First-principles data

Crystal	System	Method	Remark	¹¹⁵In NQCC (C_Q) [MHz]	Quadrupolar asymmetry
amorphous phase of InGaZnO4 (3 K/ps quench)	In atom (neighbours O at 2.09, 2.11, 2.11, 2.16 and 2.39 Å; nearest metal Zn at 3.13 Å; 3.92 Å from the defect) at interstitial H (charge +1; as a hydroxyl; nearest metals Zn at 2.3 Å, Ga at 2.4 Å, Zn at 2.4 Å, In at 2.6 Å and Zn at 2.7 Å)	LAK on r2SCAN geometries	such values missed their lab check, which had only other elements; a learned potential made the glass; the sign means little, as η is near 1	244	0.99